DFT (r2SCAN) gives interstitial B at the Σ5 (310)[001] symmetric tilt grain boundary in CsCl-type RuAl (one solute atom per 0.84 nm²) (remark: not checked against measurements) a change in Griffith work of interfacial separation per solute atom (Rice-Wang, negative if embrittling), solute at the energetically preferred site on either fracture surface of 0.07 eV and a ΔW_sep (solute at its lowest-energy fracture-surface site) of 0.01 J m⁻².
r²SCAN+rVV10 + spin-orbit coupling predicts that Se on S's site in free-standing monolayer GeS (puckered) (remark: depends on the cell's size; such values missed their lab check) has a (+/0) charge transition level above the VBM of -0.99 eV, a (+/0) charge transition level below the CBM of 2.95 eV and an absolute (+1/0) transition level (vacuum level = 0) of -6.33 eV.
PBEsol on HSE06 geometries gives a defect pair of Ti incorporated on the Al sublattice and Zr incorporated on the Al sublattice in AlN (charge -1, spin 1/2, about Cs symmetry, nucleus: Ti with 4 N at 2.01 to 2.09 Å, part of the defect, 2.66 Å from the atom with the most spin) (remark: transition-metal guests' couplings missed their lab check; the ground state is unsure) an isotropic part of the ⁴⁷Ti hyperfine tensor of 1.29 MHz and a ⁴⁷Ti anisotropic hyperfine coupling b (A∥ = a + 2b) of -5.49 MHz.
DFT (r2SCAN) gives a Ga atom (bonded to 4 O; 3.72 Å from the defect) at an O vacancy (charge 0; the missing O was bonded to 3 Ga; nearest metals Ga at 1.5 Å, Ga at 1.6 Å, Ga at 2.4 Å, In at 3.4 Å and Ga at 3.4 Å) in amorphous In-Ga oxide (In:Ga = 1:1) (remark: such values missed their lab check; a learned potential made the glass) a gallium-71 quadrupolar coupling C_Q of 16.8 MHz and an EFG asymmetry parameter η of 0.28.
hybrid DFT (HSE06) predicts that a defect pair of Zr incorporated on the La sublattice and an O interstitial in A-type La2O3 (charge +2, spin 1/2, about C1 symmetry, nucleus: La with 8 O at 2.30 to 2.88 Å, 2.88 Å from the atom with the most spin) (remark: the isotropic part lacks core polarization) has a smallest-magnitude principal value of the ¹³⁹La hyperfine tensor of -12.6 MHz, a middle eigenvalue of the ¹³⁹La hyperfine interaction tensor (ordered by absolute value) of -13.3 MHz and a largest-magnitude principal value of the HFC tensor A(¹³⁹La) of -18.1 MHz.
rev-vdW-DF2 gives an ordered monolayer of the phosphonic acid C11H26NO3P (R-PO(OH)2 → RPO3H* + ½ H2, R = 11-aminoundecyl) on Al(111) (clean surface) (areal density 4.84 nm⁻², 1-molecule supercell) (remark: this kind of calculation missed its lab check) a height of the monolayer's topmost atom above that of the uncoated surface, excluding hydrogen atoms of 15.6 angstrom.
HISS gives a defect pair of P incorporated on the Ge sublattice and a missing Si atom in zinc blende Si0.5Ge0.5 (ordered alloy, total magnetic moment 1 μB for q = 0 and 2 μB for q = -1) (remark: the spin is unsure; such values missed their lab check) a vertical transition energy for radiative electron capture, initial charge state 0 of 0.53 eV, an E_abs for electron photoemission to the conduction band from q = -1 (vertical) of 0.86 eV, a vertical emission energy for radiative hole capture at charge state -1 of 0.49 eV and a vertical optical ionization energy, hole to the valence band, initial charge state 0 of 0.82 eV.
harmonic transition-state theory on RPBE//rev-vdW-DF2 predicts that the reaction Cu(CH3N(CH3)CH2C(CH3)O)(dmap)* → Cu(dmap)* + CH3N(CH3)CH2C(CH3)O* on Al/Cu-terminated θ-CuAl2(101) (dmap: 1-dimethylamino-2-propoxide) has a log10 of the reverse rate constant in s⁻¹ at 300 °C, per site at unit coverages of -0.3.
PBEsol (partly with r²SCAN force constants) + T-matrix gives a B interstitial in GaP (q = +1) (remark: not checked against measurements; the defect's scattering is probably a little low; a charged defect's resonance can depend on the cell's size; from a small supercell, whose images affect the defect strongly) a lowest phonon scattering resonance frequency (sharp or broad) from phase-shift analysis of 1.4 THz.
HSE06 ΔSCF on r²SCAN+rVV10 geometries gives a surface Hf atom (bonded to 5 O, and to 3 F of the adsorbate; 1.1 Å below the adsorbate-free surface's top heavy atom) beside intact adsorbed WF6 on bare, unpassivated (001) surface of the monoclinic polymorph of HfO2 (at a coverage of 0.95/nm²) (remark: its lab check passed, but had no case like this; the surface is metastable, as it has a lower form; at best metastable, as a reacted form is lower; a bond of the surface opens; less sure for a transition metal in a compound) a Hf 4f7/2 binding energy shift relative to the substrate peak of 0.62 eV.
harmonic transition-state theory on rev-vdW-DF2 gives the reaction Si2H6* → 2 SiH3* on Si-terminated NbSi2(10-12) precovered with 6.5 Br per nm² (1.53 nm² cell) (remark: this method missed its lab check on clean surfaces' barriers; the surface itself rearranges; the layer rearranges into a higher form than its reference, and a lower one may exist; only an estimate, as no saddle converged) a log10 of the reverse rate constant in s⁻¹ at 300 °C, per site at unit coverages of -3.4 and a log10 of the reactive sticking probability at 300 °C, assuming no blocking by the layer of -15.9.
LAK on r²SCAN geometries predicts that Si-substituted rutile GeO2 (P42/mnm) ([Si] = 2.2×10²¹ cm⁻³, 6.25% of Ge sites) (periodically doped with neutral impurities, r2SCAN cell parameters from before doping, excluding SOC) (remark: not checked against measurements) has a no. of free carriers per dopant (host conduction or valence band) of 0.00.
PBEsol on HSE06 geometries gives Re incorporated on the Ti sublattice in rutile (TiO2) (charge 0, spin 3/2, about D2h symmetry, nucleus: Ti with 6 O at 1.93 to 1.99 Å, 3.58 Å from the atom with the most spin, mean of 4 alike) (remark: not checked against measurements) a ⁴⁷Ti quadrupolar coupling constant of -16.8 MHz.
PBEsol ΔSCF on r²SCAN+rVV10 geometries gives a surface P atom (bonded to H and 3 In; 0.4 Å below the adsorbate-free surface's top heavy atom) beside the adsorbed product of the step NH3 → NH2* + H* (NH3 dissociates at a bond to H) on bare InP(110) (coverage 0.68 per nm²) (remark: its lab check passed, but had no case like this; the product may have lower forms) an EB(P 2p3/2) (adsorbate-free surface E_vac = 0, calibrated to one experimental line) of 134.11 eV and a P 2p3/2 binding energy shift relative to the substrate peak of 0.60 eV.
DD-PBE0 predicts that interstitial Cl in amorphous In-Ga-Zn oxide (In:Ga:Zn = 1:3:6) (mean over sites) (remark: a learned potential made the glass; not checked against measurements; a lower hop is often missed; one hop doesn't show how mobile it is) has a lowest Em for one Cl hop, q = -1 of 1.37 eV.
DFT (r2SCAN) predicts that an O atom (bonded to 1 In, 1 Ga and 2 Zn; 4.00 Å from the defect) at an O vacancy (charge +2; the missing O was bonded to 2 In and 1 Ga; nearest metals Ga at 1.8 Å, In at 2.0 Å, In at 2.5 Å, In at 3.4 Å and Zn at 3.5 Å) in amorphous phase of In-Ga-Zn-O with 3:1:1 cation stoichiometry (remark: such values missed their lab check; a learned potential made the glass; includes a lasting rearrangement of the glass) has a ¹⁷O quadrupolar coupling constant C_Q of -2.81 MHz and an EFG asymmetry parameter η of 0.41.